Calculated properties

The reaction O-VCl3* + NH3 → O-VCl2(NH2)* + HCl (co-reactant's ligand exchange; following O-H* + VCl4 → O-VCl3* + HCl; the grafted V is bonded to one O and one OH of the surface) on α-cristobalite SiO₂(101) with 4.9 single Si-OH groups per nm² (surface supercell of 1.63 nm²) was studied in r²SCAN+rVV10 (remark: this method missed its lab check on barriers; a lower path may exist), where its surface reaction barrier from the adsorbed reactant, E_act equals 1.69 eV, its TS energy vs. separated reactants equals 0.38 eV, its Ea,rev (from adsorbed products) equals 0.11 eV and its ΔE‡_overall, largest rise from any state to a subsequent one, desorption step included equals 1.93 eV.
The etch step (*Ge)2(*GeH)Ge(CH3) + H2O(g) → (*Ge)2Ge(CH3)(OH) + *GeH2 (H2O breaking the Ge-Ge dimer bond) on (2×1) Ge(100) with one hydrogen atom chemisorbed on each atom of the surface dimers (in-plane cell area of 1.28 nm²) was studied in HSE06-D3(BJ)//r²SCAN+rVV10 with a ωB97M-V cluster correction (remark: r2SCAN+rVV10 missed its lab check on barriers), where its E(TS) − E(adsorbed reactants) equals 1.49 eV, its ETS (relative to separated reactants) equals 1.30 eV, its reverse activation barrier equals 1.28 eV and its effective barrier (largest energy rise from an earlier to a later state along the pathway) equals 1.49 eV.